DFT results

According to r²SCAN+rVV10, RuO₄ adsorbed on amorphous HfO₂ with 6.7 F per nm² (associative (non-dissociative) adsorption at 0.84 nm⁻²) (remark: the gap nearly closes, so it's sensitive to the cell and method; one small patch, and a learned potential made the glass; the surface is metastable, as it has a lower form) has a shortest bond from adsorbate O to surface Hf of 2.43 Å and a largest change in Ru-O bond length on adsorption of 0.028 Å.